Simulation summary

[r²SCAN+rVV10] Hf2Si2O5N2 (amorphous), reaction Si-O + NH3 → Si-NH2 + H-O of one molecule with one Si-O bond, at a representative 1.59 Å Si–O bond, attacked Si coordinated by 4 O, leaving O by 1 Si and 1 Hf, Si–O–Hf angle 129° (remark: barely checked against measurements; a learned potential made the glass; other bonds change too; probably about 0.2 eV too low, to judge by coupled cluster on molecules; the search is unsure in glasses with a metal; the highest of 2 saddles; includes the molecule's move from another atom, where it may react more easily; a higher saddle may lie on the way): transition-state energy above the molecule's lowest state beside the bond = 1.67 eV
[rev-vdW-DF2//r²SCAN+rVV10] hydroxylated rutile SnO2(110), with 4.7 terminal OH and 4.7 bridging OH per nm², reaction OH* + H2S → SH* + H2O (surface group's replacement), 1.29 nm² cell (remark: not checked against measurements; sensitive to the slab's thickness): E_a from the adsorbed state = 1.05 eV, E_TS relative to separated reactants = 0.69 eV, reverse activation barrier measured from the adsorbed final state = 1.08 eV
[r²SCAN+rVV10] hydroxylated m-ZrO2(-111) with 4.5 bridging OH groups per nm², reaction O-H* + SiH2Cl2 → O-SiH2Cl* + HCl (first ligand exchange), surface supercell of 1.33 nm² (remark: this method missed its lab check on barriers; a higher saddle may lie on the way; the saddle covers only part of the step): E_a from the adsorbed state = 0.62 eV, E_TS relative to separated reactants = -1.23 eV, energetic span δE, max(E_j − E_i) with state j after state i, desorption included = 1.58 eV
[HSE06-D3(BJ)//r²SCAN+rVV10] a-InGaZnO4 (6.9 OH/nm²), reaction OH* + AcOH → OAc* + H2O (surface group's replacement), simulation cell of area 1.16 nm² (remark: not checked against measurements; one patch of a glass that a learned potential made): activation energy E_a measured from the adsorbed state = 0.03 eV, TS energy relative to isolated reactants = -1.20 eV, E(TS) − E(adsorbed products) = -0.02 eV, overall barrier height including desorption, max(E_j − E_i) over all states i and later states j = 0.69 eV
[HSE06-D3(BJ)//r²SCAN+rVV10] Ge(001)-(2×1), bare except at the reaction site, reaction F* + H* → HF(g) (recombinative desorption) at facing atoms of two dimer rows (Ge-F and Ge-H), surface supercell of 2.56 nm² (remark: r2SCAN+rVV10 missed its lab check on barriers): E_act = 1.82 eV, reverse activation barrier measured from the adsorbed final state = 1.04 eV
[HSE06-D3(BJ)//r²SCAN+rVV10 with a ωB97M-V cluster correction] α-cristobalite SiO2(101) surface with 4.9 single silanol groups/nm², reaction O-Ta(NMe2)3(OH)* + H2O → O-Ta(NMe2)2(OH)2* + HNMe2 (co-reactant's ligand exchange; following O-H* + Ta(NMe2)5 → O-Ta(NMe2)4* + HNMe2 and then O-Ta(NMe2)4* + H2O → O-Ta(NMe2)3(OH)* + HNMe2; the grafted Ta is bonded to one O of the surface), simulation cell of area 1.63 nm² (remark: r2SCAN+rVV10 missed its lab check on barriers): activation energy E_a measured from the adsorbed state = 0.57 eV, TS energy relative to isolated reactants = -0.43 eV, E(TS) − E(adsorbed products) = 1.17 eV, overall barrier height including desorption, max(E_j − E_i) over all states i and later states j = 1.00 eV
[r²SCAN+rVV10] MgSiO3 (amorphous), reaction Si-O + HBr → Si-Br + H-O of one molecule with one Si-O bond, at one 1.64 Å bond between the attacked Si (bonded to 4 O) and the leaving O (bonded to 1 Si and 2 Mg, at 116° and 134° to the bond), selected for its low transition state (remark: barely checked against measurements; a learned potential made the glass; other bonds change too; probably about 0.2 eV too low, to judge by coupled cluster on molecules; the search is unsure in glasses with a metal; the highest of 2 saddles; includes the molecule's move from another atom, where it may react more easily; next to no barrier is left with zero-point energy; a higher saddle may lie on the way): transition-state energy above the molecule's lowest state beside the bond = 0.04 eV
[RPBE//r²SCAN+rVV10] hydroxylated monoclinic HfO2(-111) with 2.3 terminal and 2.3 bridging OH/nm², reaction O-H* + Cu(dmap)2 → O-Cu(dmap)* + Hdmap (first ligand exchange; dmap = 1-dimethylamino-2-propoxo), surface supercell of 1.31 nm² (remark: r2SCAN+rVV10 missed its lab check on barriers): E_a from the adsorbed state = 0.33 eV, E_TS relative to separated reactants = 0.90 eV, reverse activation barrier measured from the adsorbed final state = 0.68 eV
[RPBE//r²SCAN+rVV10] bare anatase TiO2(001), etch step CHF3(g) → CF2 (near the surface, with no covalent bond to it) + F (on 1 Ti) + H (on 1 O), with the surface's Ti-O parted (CHF3 breaking its C-F bond), cell area 1.28 nm² (remark: not checked against measurements; a higher saddle may lie on the way; other bonds change too; the saddle covers only a later part of the step; the surface is metastable, as it has a lower form): E_a from the adsorbed state = 0.50 eV, transition state energy with respect to the separated reactants = 0.60 eV, max_(i<j) (E_j − E_i) along the reaction path = 0.60 eV
[rev-vdW-DF2//r²SCAN+rVV10] α-AlF3(01-12) at its fivefold site, ligand transfer F* + AlCl(CH3)2 → Cl* + AlF(CH3)2, which hands Cl to a top Al atom (originally bonded to 5 F; already with 1 Cl in place of as many F), 1.92 nm² cell (remark: r2SCAN+rVV10 missed its lab check on barriers; a lower path may exist; other bonds change too; the products lie above the transition state; the saddle covers only part of the step; the saddle may be that of another motion): activation energy from the initial state = 0.14 eV, transition state energy with respect to the separated reactants = -0.99 eV
[rev-vdW-DF2//r²SCAN+rVV10] fluorinated wurtzite ZnO(10-10), with 11.9 F per nm², etch step *ZnF + *O + HF(g) + HF(g) → *ZnF-F + *O-H + HF(g), where F is shared with Zn and Zn (HF splitting its H-F bond over ZnF and O, with a second HF as the proton's relay), at a site with one Zn that starts bonded to O at 1.88, O at 1.93, O at 1.99 and F at 2.05 Å, 1.34 nm² cell (remark: not checked against measurements; a barrierless path may exist; a higher saddle may lie on the way; the saddle covers only a later part of the step; the saddle may be that of another motion; the surface is metastable, as it has a lower form): activation energy relative to the start of the reaction path = 0.02 eV, TS energy relative to isolated reactants = -1.41 eV, maximum energy increase from any state to any later state along the reaction path, counting desorption = 0.69 eV
[rev-vdW-DF2//r²SCAN+rVV10] AlN(10-10), with one OH on each top Al and one H on each top N, etch step *Al + *OH + HF(g) + NH3(g) → *Al-F + H2O(g) + NH3(g) (HF turning OH into H2O, with NH3 as the proton's relay), 0.93 nm² cell (remark: not checked against measurements; a higher saddle may lie on the way; the saddle covers only a later part of the step; the surface is metastable, as it has a lower form): activation energy relative to the start of the reaction path = 0.46 eV, TS energy relative to isolated reactants = -0.97 eV, maximum energy increase from any state to any later state along the reaction path, counting desorption = 1.03 eV
[r²SCAN+rVV10] Si40C44H60 model of a-SiC:H at 42 at% H, reaction Si-C + CH3OH → Si-OCH3 + H-C of one molecule with one Si-C bond, bond with min. E_TS among those tested (remark: barely checked against measurements; the glass is a bond-switching model; probably about 0.2 eV too low, to judge by coupled cluster on molecules; the attacked bond doesn't fully break): transition-state energy above the molecule's lowest state beside the bond = 1.38 eV
[r²SCAN+rVV10] Ge(001)-(2×1), bare except at the reaction site, reaction F* + H* → HF(g) (recombinative desorption) at the two atoms of one dimer (Ge-F and Sn-H), surface supercell of 2.56 nm² (remark: this method missed its lab check on barriers): E_act = 1.62 eV, reverse activation barrier measured from the adsorbed final state = 0.63 eV
[HSE06-D3(BJ)//r²SCAN+rVV10] (0001) LaF3 surface, ligand transfer F* + Al(CH3)3 → CH3* + AlF(CH3)2, which hands CH3 to a top La atom (originally bonded to 9 F; already with 1 CH3 in place of as many F), cell area 1.33 nm² (remark: r2SCAN+rVV10 missed its lab check on barriers; a higher saddle may lie on the way; a lower path may exist): E_a from the adsorbed state = 1.69 eV, transition state energy with respect to the separated reactants = 0.11 eV, reverse reaction barrier with the products still adsorbed = 0.41 eV
[HSE06-D3(BJ)//r²SCAN+rVV10] hydroxylated MgO(111), with 13.1 bridging OH per nm², reaction O-H* + Si2Cl6 → O-Si(SiCl3)Cl2* + HCl (first ligand exchange; SiCl3 = trichlorosilyl), simulation cell of area 0.91 nm² (remark: r2SCAN+rVV10 missed its lab check on barriers): activation barrier from the start of the path = 0.43 eV, TS energy relative to isolated reactants = -0.19 eV, backward barrier from an intermediate = 2.07 eV, overall barrier height including desorption, max(E_j − E_i) over all states i and later states j = 0.68 eV